WO$_{3}$ (tungsten oxide) (Pm-3m) | PBE0@PBE | computed E$_{g}$ (direct): 3.765 eV; vs expt.: WO3 (P21/c): smallest direct gap = 3.5 eV (direct optical gap, photoelectrochemical)
MgSnO$_{2}$ (magnesium tin oxide) (Pm) | r²SCAN+D3(BJ) | computed E$_{g}$ (direct): 1.944 eV